Compound; Symmetry; Case; Method; Remark; Result
Ge2VO6; P4_2/mnm; temperature: 300; Boltzmann equation in r²SCAN+U; without scattering by spins; "mean phonon thermal conductivity κph at 300 K calculated using r2SCAN with a Hubbard U correction 27.1 W/(m·K); r2SCAN+U BTE phonon thermal conductivity κph in the direction of poorest heat conduction at 300 K 23.83 W/(m·K); ratio of κph along the most conductive direction to that along the least conductive (300 K, Boltzmann equation, r²SCAN+U) 1.41"
MgMnAl2O6; R3; temperature: 300; Boltzmann equation in r²SCAN+U; without scattering by spins; "mean phonon thermal conductivity κph at 300 K calculated using r2SCAN with a Hubbard U correction 23.7 W/(m·K); r2SCAN+U BTE phonon thermal conductivity κph in the direction of poorest heat conduction at 300 K 22.12 W/(m·K); ratio of κph along the most conductive direction to that along the least conductive (300 K, Boltzmann equation, r²SCAN+U) 1.21"
MgNiO2; I4_1/amd; temperature: 300; Boltzmann equation in r²SCAN+U; without scattering by spins; "mean phonon thermal conductivity κph at 300 K calculated using r2SCAN with a Hubbard U correction 36.6 W/(m·K); r2SCAN+U BTE phonon thermal conductivity κph in the direction of poorest heat conduction at 300 K 34.96 W/(m·K); ratio of κph along the most conductive direction to that along the least conductive (300 K, Boltzmann equation, r²SCAN+U) 1.07"
CuBe2CrO4; P-3m1; temperature: 300; Boltzmann equation in r²SCAN+U; without scattering by spins; "mean phonon thermal conductivity κph at 300 K calculated using r2SCAN with a Hubbard U correction 78.7 W/(m·K); r2SCAN+U BTE phonon thermal conductivity κph in the direction of poorest heat conduction at 300 K 54.93 W/(m·K); ratio of κph along the most conductive direction to that along the least conductive (300 K, Boltzmann equation, r²SCAN+U) 1.65"
HfV3O8; Pc; temperature: 300; Boltzmann equation in r²SCAN+U; without scattering by spins; "mean phonon thermal conductivity κph at 300 K calculated using r2SCAN with a Hubbard U correction 3.50 W/(m·K); r2SCAN+U BTE phonon thermal conductivity κph in the direction of poorest heat conduction at 300 K 2.83 W/(m·K); ratio of κph along the most conductive direction to that along the least conductive (300 K, Boltzmann equation, r²SCAN+U) 1.53"
TlCuO; C2/c; temperature: 300; Boltzmann equation in r²SCAN+U; -; "mean phonon thermal conductivity κph at 300 K calculated using r2SCAN with a Hubbard U correction 0.33 W/(m·K); r2SCAN+U BTE phonon thermal conductivity κph in the direction of poorest heat conduction at 300 K 0.31 W/(m·K); ratio of κph along the most conductive direction to that along the least conductive (300 K, Boltzmann equation, r²SCAN+U) 1.16; mean phonon Γ/ω at 300 K (r2SCAN+U BTE) 7.81 %; proportion of κ_lat due to intermode phonon tunnelling at 300 K (Boltzmann transport, r²SCAN+U) 53.90 %"
Pb3Cu2O4; P4/mnc; temperature: 300; Boltzmann equation in r²SCAN+U; -; "mean phonon thermal conductivity κph at 300 K calculated using r2SCAN with a Hubbard U correction 1.73 W/(m·K); r2SCAN+U BTE phonon thermal conductivity κph in the direction of poorest heat conduction at 300 K 1.42 W/(m·K); ratio of κph along the most conductive direction to that along the least conductive (300 K, Boltzmann equation, r²SCAN+U) 1.65; mean phonon Γ/ω at 300 K (r2SCAN+U BTE) 3.57 %; proportion of κ_lat due to intermode phonon tunnelling at 300 K (Boltzmann transport, r²SCAN+U) 12.14 %"
Nd3Ni2TaO9; P2_1/c; -; Boltzmann equation in r²SCAN+U; without scattering by spins; mean phonon thermal conductivity κph at 300 K calculated using r2SCAN with a Hubbard U correction 3.11 W/(m·K)